Calculated properties

According to r2SCAN meta-GGA, HfCd2O4 [C2/m] has a mean atomic volume of 13.5 Å³ per atom.
According to evGW0@r2SCAN, NaBiSSe [R3m] has a calculated band gap of 2.13 eV.
According to r2SCAN meta-GGA, SnLi2Se3 [Imm2] (remark: without LO-TO splitting) has an ω_max(Γ) of 353 cm⁻¹.
At the HSE06 hybrid DFT level, ScInCu2Se3S [P1] (using the Cu2InAlSe3S cell parameters) shows an avg. NN distance r_NN of 2.362 angstrom and an average of the 4 shortest interatomic distances from the Sc site of 2.513 angstrom.